Calculated properties

crystal, case, method, remark, result
Al2O3/In0.5Ga0.5As(001) stack (As-terminated substrate), "As atom (bonded to 1 Al at 2.42 Å, 1 Ga at 2.45 Å and 1 In at 2.62 Å; 4.9 Å from the defect's centre; 0.7 Å into the In0.5Ga0.5As from the interface) at an O vacancy (charge 0; 1.0 Å into the amorphous Al2O3 from the interface) in a stack", PBEsol ΔSCF on HSE06 geometries, atoms' shifts narrowly missed their lab check; one small model of the interface; the alloy is an ordered stand-in; includes a wider rearrangement of the stack, "As 3d BE shift (reference: mean line position inside defect-free In0.5Ga0.5As) -0.40 eV; As 3d ΔBE (initial-state part, ref. mean BE inside In0.5Ga0.5As without the defect) -0.49 eV; As 3d CLS, final-state term (zero at the mean line inside defect-free In0.5Ga0.5As) 0.09 eV"
hexagonal GaN, "F(i)–P(N), total magnetic moment 0 μB for q = +3 and 1 μB for q = +2, metastable configuration at q = +3", DD-r²SCAN, "it has rearranged away from the named sites; one charge is never the lowest (negative U); such barriers missed their lab check, and real ones can be far lower", "height of the crossing point above the initial-state minimum in the configuration coordinate diagram, hole capture at q = +2 0.03 eV; nonradiative hole capture barrier in the Marcus approximation, charge state +2 before capture 0.04 eV"
the gas-phase ligand exchange Hf(CH3O)4 + GeH4 → HfH(CH3O)3 + GeH3OCH3, -, collision-limit rate theory on r²SCAN-D4//ωB97X-D3(BJ), "not checked against measurements; no saddle was found, and the real rate may be far lower", log10 of an upper bound on the high-pressure-limit rate coefficient in cm³ molecule⁻¹ s⁻¹ at 100 °C -27.9; log10 of an upper bound on the high-pressure-limit rate coefficient in cm³ molecule⁻¹ s⁻¹ at 200 °C -23.5; log10 of an upper bound on the high-pressure-limit rate coefficient in cm³ molecule⁻¹ s⁻¹ at 300 °C -20.6; log10 of an upper bound on the high-pressure-limit rate coefficient in cm³ molecule⁻¹ s⁻¹ at 400 °C -18.5
gaseous BCl2(OtBu), name: (tert-butoxy)dichloroborane, CCSD(T)//ωB97X-D3(BJ), not checked against measurements; the ion is at best metastable, negative-ion vertical detachment energy 1.31 eV